PBEsol predicts that Ni substituting for Hg in stannite Cu2HgGeS4 (I-42m) (1 in 4) has a substitution energy of 0.00 eV. r²SCAN gives Au substituting for Pd (site 2 of 4) in Fe2Pd9Bi (P4/mmm) (1 in 18) (remark: doubtful: it includes the strain energy of another functional's geometry) a substitution energy of 0.08 eV. PBEsol predicts that Pt-site vanadium in trigonal Al3Pt2 (P-3m1, no. 164) (1 in every 18 substituted) has a substitution energy of 3.72 eV. PBEsol gives Al_Sn (site 3 of 3) in monoclinic BiSn5Se6 (C2/m, no. 12) (1 in every 20 substituted) (remark: doubtful: it relaxed to a cell whose proportions differ from the given one's by over 8%) a substitution energy of 0.11 eV. r2SCAN+rVV10 predicts that Li_Pt (next to 3 Pt and 3 Te) in monoclinic Pt2Te3 (C2/m, no. 12) (1 in every 12 substituted) has a substitution energy of 0.70 eV. r2SCAN+SOC gives Pb_Si (site 11 of 11) in monoclinic Ge5Si11 (Cm, no. 8) (1 in every 22 substituted) a substitution energy of 1.29 eV. HSE06+D3(BJ) gives Si substituting for As in Bi4As2Se3 (P-3m1) (1 in 8) (remark: doubtful: it includes the strain energy of another functional's geometry) a substitution energy of 1.57 eV. LDA predicts that Br_Se (site 1 of 2) in rhombohedral NiPd3Se6 (R3, no. 146) (1 in every 24 substituted) (remark: doubtful: it includes the strain energy of another functional's geometry) has a substitution energy of -0.12 eV.